Computed values

Within r²SCAN-D4/SMD//B3LYP-D4, the aqueous cleavage of the Si-C bond of Si(CH2SiH3)2F-CH2SiH3 (a cluster model of SiC or SiCO) by HF (3 further explicit waters, etchant at 1 mol/L, associative path) (remark: this method missed its lab check) is found to have a Gibbs free energy of the reactant complex relative to the separated reactants at 25 °C of 26.5 kJ mol⁻¹, a relative Gibbs energy of the intermediate adduct (25 °C, separated reactants taken as zero) of 59.9 kJ mol⁻¹, a Gibbs free energy of TS2 (Si–C bond cleavage with 2 H transfers) relative to the separated reactants at 25 °C of 150.9 kJ mol⁻¹ and a product-complex free energy at 25 °C, referenced to the free reactants of -71.9 kJ mol⁻¹. Within r²SCAN-D4/SMD//B3LYP-D4, the breaking of the Ge-O bond in a cluster model of GeO2, GeCl(OH)2-OGeH3, on reaction with HF2⁻ in the aqueous phase (extra explicit waters: 3, etchant: 1 M, mechanism: associative) (remark: this method missed its lab check) is found to have a Gibbs free energy of the reactant complex relative to the separated reactants at 25 °C of 1.4 kJ mol⁻¹, a ΔG of TS1 for Ge-F bond formation at 25 °C with respect to the separate reactants of 20.1 kJ mol⁻¹, a Gibbs free energy of the first intermediate (adduct) relative to the separated reactants at 25 °C of -12.2 kJ mol⁻¹, a relative Gibbs energy of TS2 (hydrogen transfer, 25 °C, separated reactants as zero) of 6.9 kJ mol⁻¹, a Gibbs free energy of the second intermediate (adduct) relative to the separated reactants at 25 °C of 8.0 kJ mol⁻¹ and a G_rel of the 3rd TS (Ge-O bond-breaking step, T = 25 °C, zero at isolated reactants) of 22.2 kJ mol⁻¹. Within LC-ωPBE-D3(BJ)/SMD//B3LYP-D4, the aqueous oxidation of the Si-Si bond of Si(SiH3)F2-SiH3 (a cluster model of silicon) by HO2⁻ (3 further explicit waters, etchant at 1 mol/L, multistep oxidation) (remark: this method missed its lab check) is found to have a Gibbs free energy of the reactant complex relative to the separated reactants at 25 °C of 22.0 kJ mol⁻¹, a Gibbs free energy of the first intermediate (adduct) relative to the separated reactants at 25 °C of 9.3 kJ mol⁻¹, a Gibbs energy of the second transition state relative to the separated reactants (Si-O forms and Si-O breaks, 25 °C) of 14.4 kJ/mol, a Gibbs energy of the second intermediate relative to the separated reactants (with the bond whole, 25 °C) of 13.8 kJ/mol, a Gibbs energy of the third transition state relative to the separated reactants (Si-O forms and Si-O breaks, 25 °C) of 23.5 kJ/mol and a Gibbs free energy of the third intermediate (adduct) relative to the separated reactants at 25 °C of -40.8 kJ mol⁻¹. the splitting in aqueous solution, by the F⁻ anion with the NH4⁺ cation, of the Si–N bond in the Si(OH)3-N(SiH3)2 cluster used to model silicon nitride (3 additional explicit water molecules, 1 M preassociated etchant, associative pathway) was studied in ωB97M-V/SMD//B3LYP-D4 (remark: this method missed its lab check), where its Gibbs free energy of the reactant complex relative to the separated reactants at 25 °C equals 15.2 kJ mol⁻¹, its ΔG of TS1 for Si-F bond formation at 25 °C with respect to the separate reactants equals 34.4 kJ mol⁻¹, its Gibbs free energy of the first intermediate (adduct) relative to the separated reactants at 25 °C equals 20.0 kJ mol⁻¹, its relative Gibbs energy of TS2 (hydrogen transfer, 25 °C, separated reactants as zero) equals 56.8 kJ mol⁻¹, its Gibbs free energy of the second intermediate (adduct) relative to the separated reactants at 25 °C equals 38.1 kJ mol⁻¹ and its relative Gibbs energy of TS3 (Si-N scission and H transfer, 25 °C, separated reactants = 0) equals 41.0 kJ mol⁻¹. Si nitride Si-N bond cleavage by F⁻ (Si(OH)3-NH2 cluster, water as solvent) (1 further explicit water, etchant at 1 mol/L, associative path) was studied in ωB97M-V/SMD//B3LYP-D4 (remark: this method missed its lab check; with so few waters the separated reactants lie too high, so the etchant seems too reactive), where its Gibbs free energy of the reactant complex relative to the separated reactants at 25 °C equals -9.3 kJ mol⁻¹, its ΔG of TS1 for Si-F bond formation at 25 °C with respect to the separate reactants equals 8.1 kJ mol⁻¹, its Gibbs free energy of the first intermediate (adduct) relative to the separated reactants at 25 °C equals -5.3 kJ mol⁻¹, its relative Gibbs energy of TS2 (hydrogen transfer, 25 °C, separated reactants as zero) equals 15.3 kJ mol⁻¹, its Gibbs free energy of the second intermediate (adduct) relative to the separated reactants at 25 °C equals 7.3 kJ mol⁻¹ and its Gibbs free energy of the third intermediate (adduct) relative to the separated reactants at 25 °C equals -3.2 kJ mol⁻¹. the aqueous-phase reaction of HF2⁻ and NH4⁺ with the silicon cluster model SiH2(SiH3)-SiH3 that breaks the Si–Si bond (3 additional explicit water molecules, 1 M preassociated etchant, associative pathway) was studied in ωB97M-V/SMD//B3LYP-D4 (remark: this method missed its lab check), where its Gibbs free energy of the reactant complex relative to the separated reactants at 25 °C equals 27.9 kJ mol⁻¹, its Gibbs free energy of the first transition state (Si-F bond formation and 2 H transfers) relative to the separated reactants at 25 °C equals 75.8 kJ mol⁻¹, its relative Gibbs energy of the intermediate adduct (25 °C, separated reactants taken as zero) equals 68.1 kJ mol⁻¹, its ΔG(separated reactants → TS2) at 25 °C (H transfer with Si–Si bond breaking) equals 101.5 kJ mol⁻¹ and its product-complex free energy at 25 °C, referenced to the free reactants equals -61.5 kJ mol⁻¹. Within LC-ωPBE-D3(BJ)/SMD//B3LYP-D4, the breaking of the Si-Ge bond in a cluster model of SiGe, SiH(GeH3)(OH)-GeH3, on reaction with OH⁻ in the aqueous phase (extra explicit waters: 3, etchant: 1 M, mechanism: associative) (remark: this method missed its lab check) is found to have a Gibbs free energy of the reactant complex relative to the separated reactants at 25 °C of -10.5 kJ mol⁻¹, a Gibbs energy of activation for TS1 measured from the separated reactants (Si-O formation and H transfer, 25 °C) of 44.9 kJ mol⁻¹, a Gibbs free energy of the first intermediate (adduct) relative to the separated reactants at 25 °C of 13.9 kJ mol⁻¹, a G(TS2) − G(separated reactants) for the Si–Ge bond-breaking step at 25 °C of 30.0 kJ mol⁻¹, a Gibbs free energy of the second intermediate (bond cleaved, new group on the central atom) relative to the separated reactants at 25 °C of -5.3 kJ mol⁻¹ and a ΔG(TS3, H transfer) vs. separated reactants at 25 °C of 2.5 kJ mol⁻¹. the aqueous cleavage of the Si-H bond of SiH-H on an edge of a ten-atom cage cut from silicon and capped with H, as on a (100) face (a cluster model of silicon) by water (microsolvated by 3 additional waters, in pure water, direct adduct-free channel) was studied in r²SCAN-D4/SMD//B3LYP-D4 (remark: this method missed its lab check), where its Gibbs free energy of the reactant complex relative to the separated reactants at 25 °C equals 20.7 kJ mol⁻¹, its ΔG‡ vs. separated reactants (Si–O formation, Si–H cleavage, 4 H transfers, 25 °C) equals 110.3 kJ mol⁻¹ and its product-complex free energy at 25 °C, referenced to the free reactants equals -35.9 kJ mol⁻¹. the cleavage of the Si-O bond in Si(SiH3)3-OH (Si cluster model) by aqueous H3PO4 (direct reaction in 1 M etchant without forming an adduct, 3 extra explicit solvent waters) was studied in r²SCAN-D4/SMD//B3LYP-D4 (remark: this method missed its lab check), where its Gibbs free energy of the reactant complex relative to the separated reactants at 25 °C equals 14.7 kJ mol⁻¹, its Gibbs energy of the transition state relative to the separated reactants (Si-O forms, Si-O breaks and H transfer, 25 °C) equals 60.3 kJ/mol and its product-complex free energy at 25 °C, referenced to the free reactants equals 2.9 kJ mol⁻¹. Within r²SCAN-D4/SMD//B3LYP-D4, Si–N bond cleavage by aqueous HF2⁻ in the silicon nitride cluster model SiF3-NHSi(OH)3 (extra explicit waters: 3, etchant: 1 M, mechanism: associative) (remark: this method missed its lab check) is found to have a Gibbs free energy of the reactant complex relative to the separated reactants at 25 °C of -2.4 kJ mol⁻¹, a Gibbs free energy of the first intermediate (adduct) relative to the separated reactants at 25 °C of -31.6 kJ mol⁻¹, a relative Gibbs energy of TS2 (hydrogen transfer, 25 °C, separated reactants as zero) of -15.9 kJ mol⁻¹, a Gibbs free energy of the second intermediate (adduct) relative to the separated reactants at 25 °C of -33.3 kJ mol⁻¹, a TS3 free energy referenced to the free reactants (Si-O bond making, 25 °C) of -24.1 kJ mol⁻¹ and a Gibbs free energy of the third intermediate (adduct) relative to the separated reactants at 25 °C of -71.0 kJ mol⁻¹. the aqueous cleavage of the Si-H bond of SiH(SiH3)2-H (a cluster model of silicon) by two HF (3 additional explicit water molecules, 1 M preassociated etchant, associative pathway) was studied in PBE0-D3(BJ)/SMD//B3LYP-D4 (remark: this method missed its lab check), where its Gibbs free energy of the reactant complex relative to the separated reactants at 25 °C equals 31.0 kJ mol⁻¹, its Gibbs free energy of the first transition state (Si-F bond formation and 4 H transfers) relative to the separated reactants at 25 °C equals 90.9 kJ mol⁻¹, its relative Gibbs energy of the intermediate adduct (25 °C, separated reactants taken as zero) equals 90.7 kJ mol⁻¹ and its product-complex free energy at 25 °C, referenced to the free reactants equals -9.1 kJ mol⁻¹. the aqueous cleavage of the Ge-Si bond of GeH(GeH3)(SiH3)-SiH3 (a cluster model of SiGe) by OH⁻ (3 further explicit waters, etchant at 1 mol/L, direct path with no adduct) was studied in LC-ωPBE-D3(BJ)/SMD//B3LYP-D4 (remark: this method missed its lab check), where its Gibbs free energy of the reactant complex relative to the separated reactants at 25 °C equals 31.8 kJ mol⁻¹, its Gibbs free energy change from the separated reactants to the bond-cleaved intermediate bearing a new group on the central atom at 25 °C equals 131.7 kJ mol⁻¹, its relative Gibbs energy of TS2 (hydrogen transfer, 25 °C, separated reactants as zero) equals 138.2 kJ mol⁻¹ and its product-complex free energy at 25 °C, referenced to the free reactants equals 42.1 kJ mol⁻¹. the aqueous cleavage of the Si-C bond of SiF-CH2 at a corner of the cage Si4(CH2)6, whose other corners bear H (a cluster model of SiC) by water (model with 3 extra explicit waters, reacting associatively in pure water) was studied in ωB97M-V/C-PCM//B3LYP-D4 (remark: this method missed its lab check), where its Gibbs free energy of the reactant complex relative to the separated reactants at 25 °C equals 30.1 kJ mol⁻¹, its ΔG of TS1 for Si-O bond formation at 25 °C with respect to the separate reactants equals 129.1 kJ mol⁻¹, its Gibbs free energy of the first intermediate (adduct) relative to the separated reactants at 25 °C equals 119.5 kJ mol⁻¹, its Gibbs free energy of the second intermediate (adduct) relative to the separated reactants at 25 °C equals 161.7 kJ mol⁻¹, its Gibbs energy of the third transition state relative to the separated reactants (Si-C breaks and H transfer, 25 °C) equals 201.7 kJ/mol and its product-complex free energy at 25 °C, referenced to the free reactants equals -56.1 kJ mol⁻¹. aqueous-phase oxidation by the HO2⁻ anion of the Si–H bond in SiGeSn modeled as a Si(SiH3)(SnH3)(OH)–H cluster (with 3 extra water molecules treated explicitly, 1 mol L⁻¹ etchant, oxidation via a multistep mechanism) was studied in ωB97M-V/SMD//B3LYP-D4 (remark: this method missed its lab check), where its Gibbs free energy of the reactant complex relative to the separated reactants at 25 °C equals -8.2 kJ mol⁻¹, its ΔG of TS1 for Si-O bond formation at 25 °C with respect to the separate reactants equals 19.8 kJ mol⁻¹, its relative Gibbs energy of the intermediate adduct (25 °C, separated reactants taken as zero) equals -0.1 kJ mol⁻¹ and its product-complex free energy at 25 °C, referenced to the free reactants equals -449.4 kJ mol⁻¹. Within r²SCAN-D4/SMD//B3LYP-D4, HO2⁻-induced In–O scission in In(OH)2(H2O)-OIn(OH)2(H2O) (a cluster mimicking In2O3) in aqueous medium via a pathway that preserves the reagent's O–O bond (3 additional explicit water molecules, 1 M etchant, pathway in which the metal first binds the incoming group) (remark: this method missed its lab check; includes the metal's uptake of water; the metal may hold too few waters; forms with a further bridge, which can be much lower, were left out) is found to have a Gibbs free energy of the reactant complex relative to the separated reactants at 25 °C of -71.2 kJ mol⁻¹, a Gibbs free energy of the first intermediate (bond intact, new non-water ligand on the metal) relative to the separated reactants at 25 °C of -72.6 kJ mol⁻¹, a ΔG(separated reactants → TS2) at 25 °C with 2 H transfers in TS2 of -77.7 kJ mol⁻¹, a Gibbs free energy of the second intermediate (bond intact, new non-water ligand on the metal) relative to the separated reactants at 25 °C of -82.8 kJ mol⁻¹, a G_rel of the 3rd TS (In-O bond-breaking step, T = 25 °C, zero at isolated reactants) of -41.8 kJ mol⁻¹ and a product-complex free energy at 25 °C, referenced to the free reactants of -49.2 kJ mol⁻¹. Si-Si scission by HF2⁻(aq) (Si model cluster: SiH2(OH)-Si(SiH3)3) (extra explicit waters: 3, etchant: 1 M, mechanism: associative) was studied in LC-ωPBE-D3(BJ)/SMD//B3LYP-D4 (remark: this method missed its lab check), where its Gibbs free energy of the reactant complex relative to the separated reactants at 25 °C equals 21.2 kJ mol⁻¹, its Gibbs free energy of the first transition state (Si-F bond formation and 2 H transfers) relative to the separated reactants at 25 °C equals 50.6 kJ mol⁻¹, its Gibbs free energy of the first intermediate (adduct) relative to the separated reactants at 25 °C equals 30.8 kJ mol⁻¹, its ΔG(TS2, Si–Si cleavage) vs. separated reactants at 25 °C equals 53.1 kJ mol⁻¹, its Gibbs free energy of the second intermediate (bond cleaved, new group on the central atom) relative to the separated reactants at 25 °C equals 39.4 kJ mol⁻¹ and its ΔG(TS3, H transfer) vs. separated reactants at 25 °C equals 49.4 kJ mol⁻¹. Within ωB97M-V/SMD//B3LYP-D4, Si nitride Si-N scission by H3PO4 (Si(NH2)3-NHSiF3 cluster, aqueous phase) (extra explicit waters: 3, etchant: 1 M, mechanism: associative) (remark: this method missed its lab check) is found to have a Gibbs free energy of the reactant complex relative to the separated reactants at 25 °C of -1.3 kJ mol⁻¹, a ΔG of TS1 for Si-O bond formation at 25 °C with respect to the separate reactants of 22.1 kJ mol⁻¹, a Gibbs free energy of the first intermediate (adduct) relative to the separated reactants at 25 °C of 21.6 kJ mol⁻¹, a ΔG(separated reactants → TS2) at 25 °C with 3 H transfers in TS2 of 21.7 kJ mol⁻¹, a Gibbs free energy of the second intermediate (adduct) relative to the separated reactants at 25 °C of -40.5 kJ mol⁻¹ and a ΔG(TS3, H transfer) vs. separated reactants at 25 °C of 22.1 kJ mol⁻¹. In–N bond cleavage in InCl2(H2O)-NH2 (a cluster model of InN) by HCl in aqueous solution (extra explicit H2O: 3, etchant: 1 mol/L, preassociated, pathway: metal binds incoming ligand first) was studied in ωB97M-V/C-PCM//B3LYP-D4 (remark: this method missed its lab check; includes the metal's uptake of water; the metal may hold too few waters), where its Gibbs free energy of the reactant complex relative to the separated reactants at 25 °C equals -73.7 kJ mol⁻¹, its ΔG of TS1 for In-Cl bond formation at 25 °C with respect to the separate reactants equals -47.8 kJ mol⁻¹, its ΔG(INT) relative to isolated reactants (bond unbroken, new metal-bound group other than H₂O, T = 25 °C) equals -86.1 kJ mol⁻¹, its G(TS2) − G(separated reactants) for the In–N bond-breaking step at 25 °C equals -34.1 kJ mol⁻¹ and its product-complex free energy at 25 °C, referenced to the free reactants equals -67.0 kJ mol⁻¹. Within LC-ωPBE-D3(BJ)/SMD//B3LYP-D4, Si nitride Si-N scission by H3PO4 (SiF3-NHSiH3 cluster, aqueous phase) (extra explicit waters: 3, etchant: 1 M, mechanism: associative) (remark: this method missed its lab check) is found to have a Gibbs free energy of the reactant complex relative to the separated reactants at 25 °C of 25.6 kJ mol⁻¹, a ΔG of TS1 for Si-O bond formation at 25 °C with respect to the separate reactants of 32.9 kJ mol⁻¹, a Gibbs free energy of the first intermediate (adduct) relative to the separated reactants at 25 °C of 9.5 kJ mol⁻¹, a relative Gibbs energy of TS2 (hydrogen transfer, 25 °C, separated reactants as zero) of 16.2 kJ mol⁻¹, a Gibbs free energy of the second intermediate (adduct) relative to the separated reactants at 25 °C of -16.9 kJ mol⁻¹ and a TS3 free energy referenced to the free reactants (Si-O bond making, 25 °C) of 4.6 kJ mol⁻¹. Within PBE0-D3(BJ)/SMD//B3LYP-D4, the aqueous oxidation of the Si-H bond of Si(SiH3)2F-H (a cluster model of silicon) by peracetic acid (3 further explicit waters, etchant at 1 mol/L, multistep oxidation) (remark: this method missed its lab check) is found to have a Gibbs free energy of the reactant complex relative to the separated reactants at 25 °C of 26.7 kJ mol⁻¹, a Gibbs free energy of the first transition state (Si-O bond formation and 2 H transfers) relative to the separated reactants at 25 °C of 39.1 kJ mol⁻¹, a relative Gibbs energy of the intermediate adduct (25 °C, separated reactants taken as zero) of 38.9 kJ mol⁻¹, a ΔG(TS2) vs. separated reactants (O–H formation, Si–H and O–O scission, H transfer, 25 °C) of 71.3 kJ mol⁻¹ and a product-complex free energy at 25 °C, referenced to the free reactants of -418.6 kJ mol⁻¹. the aqueous cleavage of the Si-O bond of Si(OSiH3)2(CH3)-OSiH3 (a cluster model of a low-k organosilicate) by HF with acetic acid (3 additional explicit water molecules, 1 M preassociated etchant, associative pathway) was studied in ωB97M-V/SMD//B3LYP-D4 (remark: this method missed its lab check), where its Gibbs free energy of the reactant complex relative to the separated reactants at 25 °C equals 30.4 kJ mol⁻¹, its Gibbs free energy of the first transition state (Si-F bond formation and 2 H transfers) relative to the separated reactants at 25 °C equals 71.5 kJ mol⁻¹, its Gibbs free energy of the first intermediate (adduct) relative to the separated reactants at 25 °C equals 64.5 kJ mol⁻¹, its relative Gibbs energy of TS2 (hydrogen transfer, 25 °C, separated reactants as zero) equals 68.6 kJ mol⁻¹, its Gibbs free energy of the second intermediate (adduct) relative to the separated reactants at 25 °C equals 48.1 kJ mol⁻¹ and its product-complex free energy at 25 °C, referenced to the free reactants equals 20.6 kJ mol⁻¹. Within r²SCAN-D4/SMD//B3LYP-D4, the aqueous cleavage of the Si-O bond of Si(C3H7)(OH)2-OSiH3 (a cluster model of a low-k film or a silane's monolayer) by F⁻ (3 further explicit waters, etchant at 1 mol/L, associative path) (remark: this method missed its lab check) is found to have a Gibbs free energy of the reactant complex relative to the separated reactants at 25 °C of 14.8 kJ mol⁻¹, a ΔG of TS1 for Si-F bond formation at 25 °C with respect to the separate reactants of 57.2 kJ mol⁻¹, a relative Gibbs energy of the intermediate adduct (25 °C, separated reactants taken as zero) of 41.1 kJ mol⁻¹, a G(TS2) − G(separated reactants) for the Si–O bond-breaking step at 25 °C of 59.9 kJ mol⁻¹ and a product-complex free energy at 25 °C, referenced to the free reactants of 21.9 kJ mol⁻¹. Within PBE0-D3(BJ)/SMD//B3LYP-D4, F⁻-mediated splitting of B(OH)2-NHSiH3 (SiBN model cluster) at its B–N bond under aqueous conditions (extra explicit waters: 3, etchant: 1 M, mechanism: associative) (remark: this method missed its lab check) is found to have a Gibbs free energy of the reactant complex relative to the separated reactants at 25 °C of 17.2 kJ mol⁻¹, a ΔG of TS1 for B-F bond formation at 25 °C with respect to the separate reactants of 64.1 kJ mol⁻¹, a Gibbs free energy of the first intermediate (adduct) relative to the separated reactants at 25 °C of 44.2 kJ mol⁻¹, a Gibbs free energy of the second intermediate (adduct) relative to the separated reactants at 25 °C of 64.8 kJ mol⁻¹, a ΔG(TS3, H transfer) vs. separated reactants at 25 °C of 67.9 kJ mol⁻¹ and a Gibbs free energy of the third intermediate (adduct) relative to the separated reactants at 25 °C of 66.4 kJ mol⁻¹. Within PBE0-D3(BJ)/SMD//B3LYP-D4, the aqueous cleavage of the Si-N bond of Si(NH2)3-NH2 (a cluster model of silicon nitride) by NH2O⁻ (3 further explicit waters, etchant at 1 mol/L, associative path) (remark: this method missed its lab check) is found to have a Gibbs free energy of the reactant complex relative to the separated reactants at 25 °C of 16.8 kJ mol⁻¹, a ΔG of TS1 for Si-O bond formation at 25 °C with respect to the separate reactants of 56.7 kJ mol⁻¹, a Gibbs free energy of the first intermediate (adduct) relative to the separated reactants at 25 °C of 39.2 kJ mol⁻¹, a relative Gibbs energy of TS2 (hydrogen transfer, 25 °C, separated reactants as zero) of 36.6 kJ mol⁻¹, a Gibbs free energy of the second intermediate (adduct) relative to the separated reactants at 25 °C of 21.7 kJ mol⁻¹ and a G_rel of the 3rd TS (Si-N bond-breaking step, T = 25 °C, zero at isolated reactants) of 36.7 kJ mol⁻¹.